DFT results

We ran r2SCAN on tetragonal intermetallic V4MoMn5 (P4/mmm, no. 123) and found that its V 3d contribution to N(EF) in states per eV per V atom is 0.61, its Mo 4d contribution to N(EF) in states per eV per Mo atom is 1.20 and its Mn 3d contribution to N(EF) in states per eV per Mn atom is 0.43.

We ran r²SCAN + spin-orbit coupling on orthorhombic strontium tin sulfide Sr2SnS4 (Ama2, no. 40) and found that its spin-orbit-induced spin splitting in the valence band is 0.00 meV and its magnitude of the conduction-band spin splitting is 0.00 meV.

When triclinic C15H9BrClN2O3Re (P-1, no. 2) is calculated with HSE06, the calculated Eg is 2.6 eV.

We ran r2SCAN on cubic yttrium palladium germanide Y3Pd20Ge6 (Fm-3m, no. 225) and found that its ratio of absorption cross-section to particle volume for a small sphere suspended in water at wavelengths of 400 to 700 nm is 19 μm²/μm³ and its ratio of absorption cross-section to particle volume for a small sphere suspended in water at wavelengths of 700 to 1350 nm is 5.0 μm²/μm³.